Rh Σ5 (001) twist GB (fcc) with W, substituted for Rh where the boundary is most open, one solute atom per 0.72 nm² of grain boundary
functional: r²SCAN
remark: this method missed its lab check
E_seg relative to a substitutional site in bulk Rh (negative if bound): 0.38 eV